1. Ti4 W1 (P2_1/m, No. 11): rev-vdW-DF2 (remark: doubtful: it includes the strain energy of another functional's geometry) formation energy from the elements 0.05 eV/atom
2. B2 Fe2 La3 N3 (I4/mmm, No. 139): r2SCAN+rVV10 formation energy from the elements -1.06 eV/atom